Sn₄BiSb (Pmmm) / r2SCAN+rVV10 / Vzz at the Bi nucleus: -12.0 ×10²¹ V/m² / asymmetry parameter of the electric field gradient at Bi: 0.21 / unsigned quadrupole coupling constant (QCC) of Bi: 122 MHz / Bi NQR frequency ν_NQR (highest line): 20.3 MHz
Rb₄LuSbCl₁₂ (P4/mmm) / r2SCAN+rVV10 / average Bader volume per Rb atom: 27.8 Å³ / average Bader volume per Lu atom: 12.8 Å³ / average Bader volume per Sb atom: 12.2 Å³ / average Bader volume per Cl atom: 31.3 Å³
KAmGeS₄ (P2₁) / r2SCAN+rVV10 / unsigned quadrupole coupling constant (QCC) of Ge: 12.7 MHz / Ge NQR frequency ν_NQR (highest line): 2.04 MHz
Ca₂InIrO₆ (P2₁/c) / HSE06 / calculated smallest direct band-gap energy Eg,dir: 1.42 eV
TaNbAuC (R3m) / r²SCAN / unscreened Drude plasma energy: 4.92 eV / unscreened plasma energy (minimum over polarisation directions): 4.47 eV / lowest plasmon energy: 17.26 eV / absorptance averaged over the solar spectrum in the opaque limit: 45 % / visible transmittance T_vis at a film thickness of 10 nm: 25 % / hyperbolic bandwidth: 0.00 eV
IrZnIn (Pmmm) / r²SCAN / elastic tensor component C44: 22.9 GPa / elastic tensor component C55: 63.5 GPa / elastic tensor component C66: 62.1 GPa
La2Pd6P (R-3m) / r²SCAN / mean Bader charge on lanthanum atoms: 1.59 e / mean Bader charge on palladium atoms: -0.47 e / mean Bader charge on phosphorus atoms: -0.34 e
Ga₇Al₂ (P3̄1m) / r²SCAN / mean Bader charge on gallium atoms: -0.14 e / mean Bader charge on aluminum atoms: 0.49 e
BaPtIn₃ (P4/nmm) / r²SCAN / optical reflectivity R at 450 nm: 50 % / optical reflectivity R at 550 nm: 62 % / optical reflectivity R at 633 nm: 60 % / optical reflectivity R at 650 nm: 61 %
KLuP₂S₆ (P1̄) / r²SCAN / average Bader volume per K atom: 20.7 Å³ / average Bader volume per Lu atom: 14.5 Å³ / average Bader volume per P atom: 10.9 Å³ / average Bader volume per S atom: 30.3 Å³
Sr₂AgSbO₆ (P2₁/c) / r²SCAN / formation energy: -1.94 eV/atom
KPuF₆ (P3̄1c) / r2SCAN+U / on-site magnetic moment m_Pu: 2.68 μB
RbInS₂ (I4/mcm) / r2SCAN+rVV10 / minimum indium–sulfur bond distance d_min: 2.50 Å / nearest-neighbour Rb–Rb distance: 3.38 Å
As2SeS2 (P21/c) / r2SCAN+rVV10 / electron mass in a direction 12° away from the perpendicular to the b–c plane: 0.30 mₑ / electron effective mass along a direction 12° from [001]: 1.1 mₑ / electron effective mass along b: 1.2 mₑ
VGeSb (P4/nmm) / r²SCAN / g(EF): 0.26 per eV per atom
BaAgInSn₂ (I4mm) / r²SCAN / g(EF): 0.37 per eV per atom
CaRh₂GaSn (P4/nmm) / r²SCAN / hyperbolic bandwidth: 0.00 eV / avg. Im ε_inter for λ from 800 to 2500 nm: 37
C₁₀H₁₁NO₄ (P1̄) / r2SCAN+rVV10 / E above hull: 304 meV atom⁻¹ / E_coh: 4.82 eV/atom / ρ: 1.49 g/cm^3
CrPd₆Zn₅ (Cmmm) / r²SCAN / average Bader volume per Cr atom: 10.9 Å³ / average Bader volume per Pd atom: 16.9 Å³ / average Bader volume per Zn atom: 11.4 Å³
SrMg₃Cu₂ (P6/mmm) / r²SCAN / absorptive part of the interband relative permittivity at 3 eV: 4.4 / absorptive part of the interband relative permittivity at 5 eV: 2.4
MnAl₂SeS₃ (P1) / r²SCAN / electron band mass: 1.70 mₑ
TlPbIrO₄ (Imma), 193Ir Mössbauer spectroscopy / r²SCAN / isomer shift (IS) at the Ir site relative to Ir metal: -0.54 mm/s
CeHf₇O₁₆ (P1) / HSE06 / calculated bandgap: 3.68 eV
RbTl(CO3)2 (C2/c) / r²SCAN / electron band mass: 0.68 mₑ